Calculated properties

With r2SCAN, we obtain for ScNi₉Ge₂ (space group P4/mmm, No. 123) a number of electrons in occupied 4p states per Ge atom of 3.1 and a mean energy of the filled germanium 4p states measured from the Fermi level of -4.97 eV.
With r2SCAN, we obtain for YbCmO₄ (space group R-3m, No. 166) an imaginary dielectric function ε2 (interband only) at 3 eV of 2.2 and an imaginary dielectric function ε2 (interband only) at 5 eV of 2.1.
With r²SCAN with spin–orbit coupling, we obtain for AgInHfS₃ (space group Cmcm, No. 63) a spin-orbit-induced spin splitting in the valence band of 0.00 meV, a k-linear spin-splitting coefficient of the valence band of 0.00 eV Å, a CB spin splitting of 0.00 meV and a CB spin-splitting coefficient α of 0.00 eV Å.
With r2SCAN, we obtain for cubic Sr2Si (space group Fm-3m) an energy above the convex hull of 6 meV/atom, a cohesive energy of the solid of 3.21 eV per atom and a D_calc of 3.04 g/cc.
With r²SCAN+rVV10, we obtain for Cd₄AsTe₂I (space group I-42m, No. 121) an elastic tensor component C11 of 46.9 GPa, an elastic tensor component C12 of 34.5 GPa, an elastic tensor component C13 of 34.5 GPa, an elastic tensor component C33 of 50.8 GPa, an elastic tensor component C44 of 16.8 GPa and an elastic tensor component C66 of 17.1 GPa.
With r²SCAN+rVV10, we obtain for C₁₂H₁₃CuN₃O₈ (space group P-1, No. 2) a number of electrons in occupied 2p states per N atom of 2.9, a barycentre of the filled part of the N 2p band referenced to the valence band edge Ev of -6.13 eV, a number of electrons in occupied 1s states per H atom of 0.6, a barycentre of the filled part of the H 1s band referenced to the valence band edge Ev of -5.95 eV, a number of electrons in occupied 3d states per Cu atom of 9.2 and a barycentre of the filled part of the Cu 3d band referenced to the valence band edge Ev of -1.92 eV.
Calculations on Ti3Ni3Pd (space group P63/m) with r2SCAN yield an average QTAIM charge of Ti of 1.32 e, an average QTAIM charge of Ni of -0.74 e and an average QTAIM charge of Pd of -1.73 e.
Calculations on La2MgAu3Ge4 (space group P-4m2) with r2SCAN yield a mean imaginary part of the interband dielectric function from 800 to 2500 nm of 28.
With r2SCAN, we obtain for Ni₂Pt₂Cu (space group Immm, No. 71) an elastic tensor component C11 of 332 GPa, an elastic tensor component C12 of 189 GPa, an elastic tensor component C13 of 148 GPa, an elastic tensor component C22 of 251 GPa, an elastic tensor component C23 of 196 GPa and an elastic tensor component C33 of 346 GPa.
Calculations on Sm₃CuGeS₇ (space group P6₃, No. 173) with r2SCAN yield an electron band mass of 0.81 m₀.
Calculations on ScHfNiIr (space group F-43m, No. 216) with r2SCAN yield a Fermi-level density of states of 0.65 per eV per atom.
With HSE06, we obtain for Ni₂Co(PO₄)₂ (space group P2₁, No. 4) a calculated electronic band gap of 4.8 eV.
Calculations on La₄Pt₆O₁₉ (space group I23, No. 197) with r2SCAN yield an average QTAIM charge of La of 2.25 e, an average QTAIM charge of Pt of 1.68 e and an average QTAIM charge of O of -1.01 e.
Calculations on Ba₂BiSb (space group Amm2, No. 38) with r²SCAN+rVV10 yield a Sb–Sb nearest-neighbor distance of 2.91 Å, a Bi–Bi nearest-neighbor distance of 3.09 Å, a nearest-neighbour Ba–Sb distance of 3.48 Å and a nearest-neighbour Ba–Bi distance of 3.55 Å.
With r2SCAN, we obtain for V₄Mo₂In₃C₃ (space group C2/c, No. 15) a bare plasma frequency ωpl of 2.92 eV, a root-mean-square Fermi velocity of 2.70 ×10⁵ m/s, a bulk resistivity × electron mean free path of 16.8 ×10⁻¹⁶ Ω m², a lowest free-carrier plasma energy of 2.25 eV, a highest plasma frequency ωp in any direction of 3.27 eV and a ρ × λ (best axis) of 13.9 ×10⁻¹⁶ Ω m².
Calculations on Nb5S8 (space group C2/m) with r²SCAN+rVV10 yield a (ρλ)_max (worst transport axis) of 113 ×10⁻¹⁶ Ω m².